DFT results

Ca₃SiSe [Imma] by DFT (LDA) => computed direct band gap 0.361 eV
AlPb₂TaO₆ [Pmm2], using the ScPb₂TaO₆ cell parameters by DFT-r2SCAN => computed direct band gap 3.172 eV